First-principles data

At the r²SCAN+U level, monoclinic Ag$_{2}$CuPdF$_{6}$ (No. 14) shows a ⟨q$_{Bader}$⟩(Ag) of 0.80 e, a ⟨q$_{Bader}$⟩(Cu) of 1.43 e, a ⟨q$_{Bader}$⟩(Pd) of 1.31 e and a ⟨q$_{Bader}$⟩(F) of -0.72 e. At the r²SCAN+U+rVV10 level, monoclinic MnSn$_{2}$F$_{6}$ (No. 15) shows a ⟨q$_{Bader}$⟩(Mn) of 1.64 e, a ⟨q$_{Bader}$⟩(Sn) of 1.63 e and a ⟨q$_{Bader}$⟩(F) of -0.82 e. At the r2SCAN level, tetragonal YZr$_{2}$Ru$_{3}$ (No. 123) shows a ⟨q$_{Bader}$⟩(Y) of 1.52 e, a ⟨q$_{Bader}$⟩(Zr) of 1.56 e and a ⟨q$_{Bader}$⟩(Ru) of -1.55 e. According to r2SCAN, Sr3Al3Ge2SbO14 (P321) has a ⟨q$_{Bader}$⟩(Sr) of 1.68 e, a ⟨q$_{Bader}$⟩(Al) of 2.57 e, a ⟨q$_{Bader}$⟩(Ge) of 2.43 e, a ⟨q$_{Bader}$⟩(Sb) of 3.11 e and a ⟨q$_{Bader}$⟩(O) of -1.48 e. At the r²SCAN+rVV10 level, triclinic K$_{6}$InP$_{3}$ (No. 1) shows a ⟨q$_{Bader}$⟩(K) of 0.74 e, a ⟨q$_{Bader}$⟩(In) of 0.53 e and a ⟨q$_{Bader}$⟩(P) of -1.65 e. According to r2SCAN, rhombohedral Ba$_{2}$Mg(BO$_{3}$)$_{2}$ (No. 166) has a ⟨q$_{Bader}$⟩(Ba) of 1.60 e, a ⟨q$_{Bader}$⟩(Mg) of 1.78 e, a ⟨q$_{Bader}$⟩(B) of 2.39 e and a ⟨q$_{Bader}$⟩(O) of -1.62 e. At the r²SCAN+rVV10 level, In2UBr4F2 (C2/m) shows a ⟨q$_{Bader}$⟩(In) of 0.78 e, a ⟨q$_{Bader}$⟩(U) of 2.47 e, a ⟨q$_{Bader}$⟩(Br) of -0.66 e and a ⟨q$_{Bader}$⟩(F) of -0.69 e. At the r²SCAN+rVV10 level, tetragonal CuBe$_{2}$GaTe$_{4}$ (No. 121) shows a ⟨q$_{Bader}$⟩(Cu) of 0.19 e, a ⟨q$_{Bader}$⟩(Be) of 1.54 e, a ⟨q$_{Bader}$⟩(Ga) of 0.69 e and a ⟨q$_{Bader}$⟩(Te) of -0.99 e. At the r2SCAN level, tetragonal TiPd$_{5}$Zn$_{4}$ (No. 123) shows a ⟨q$_{Bader}$⟩(Ti) of 1.34 e, a ⟨q$_{Bader}$⟩(Pd) of -0.63 e and a ⟨q$_{Bader}$⟩(Zn) of 0.45 e. According to r2SCAN, monoclinic FeNi$_{4}$Pt (No. 12) has a ⟨q$_{Bader}$⟩(Fe) of 0.62 e, a ⟨q$_{Bader}$⟩(Ni) of 0.04 e and a ⟨q$_{Bader}$⟩(Pt) of -0.79 e. According to r2SCAN, monoclinic Sc$_{4}$NCl$_{5}$ (No. 12) has a ⟨q$_{Bader}$⟩(Sc) of 1.57 e, a ⟨q$_{Bader}$⟩(N) of -2.22 e and a ⟨q$_{Bader}$⟩(Cl) of -0.81 e. At the r²SCAN+U+rVV10 level, triclinic LiFe$_{2}$Br$_{8}$ (No. 2) shows a ⟨q$_{Bader}$⟩(Li) of 0.91 e, a ⟨q$_{Bader}$⟩(Fe) of 1.40 e and a ⟨q$_{Bader}$⟩(Br) of -0.46 e. At the r2SCAN level, Ti4Ta2C3Sb3 (C2/c) shows a ⟨q$_{Bader}$⟩(Ti) of 1.49 e, a ⟨q$_{Bader}$⟩(Ta) of 1.46 e, a ⟨q$_{Bader}$⟩(C) of -2.05 e and a ⟨q$_{Bader}$⟩(Sb) of -0.91 e. At the r2SCAN level, hexagonal Ca$_{3}$IrAl$_{3}$Ge$_{2}$ (No. 189) shows a ⟨q$_{Bader}$⟩(Ca) of 1.33 e, a ⟨q$_{Bader}$⟩(Ir) of -3.76 e, a ⟨q$_{Bader}$⟩(Al) of 1.28 e and a ⟨q$_{Bader}$⟩(Ge) of -2.04 e. According to r2SCAN, orthorhombic Ca$_{3}$Ni$_{6}$Sn$_{5}$ (No. 71) has a ⟨q$_{Bader}$⟩(Ca) of 1.36 e, a ⟨q$_{Bader}$⟩(Ni) of -0.47 e and a ⟨q$_{Bader}$⟩(Sn) of -0.25 e. At the r²SCAN+rVV10 level, anti-PbCl2-type Rb$_{2}$S shows a ⟨q$_{Bader}$⟩(Rb) of 0.76 e and a ⟨q$_{Bader}$⟩(S) of -1.52 e.